Computed values

The (N_O + Zn_Al) complex in α-alumina (R3̄c) (charge -1, spin 1/2, about C1 symmetry, nucleus: Al with 1 N at 1.86 Å and 5 O at 1.86 to 2.01 Å, 1.86 Å from the atom with the most spin) was studied in HSE06 (remark: the isotropic part lacks core polarization), where its smallest-magnitude principal value of the ²⁷Al hyperfine tensor equals -30.8 MHz, its principal ²⁷Al hyperfine coupling of second-largest magnitude equals -33.0 MHz and its largest-magnitude principal component of A(²⁷Al) equals -33.5 MHz. Within HSE06, the (C_N + Mg_Al) complex in AlN (aluminum nitride) (charge 0, spin 1, about Cs symmetry, nucleus: Al with 3 N at 1.86 to 1.90 Å and 1 C at 1.95 Å, 1.95 Å from the atom with the most spin) (remark: the ground state is unsure; the isotropic part lacks core polarization) is found to have a smallest-magnitude principal value of the ²⁷Al hyperfine tensor of -22.2 MHz, a principal ²⁷Al hyperfine coupling of second-largest magnitude of -24.6 MHz and a largest-magnitude principal component of A(²⁷Al) of -25.2 MHz.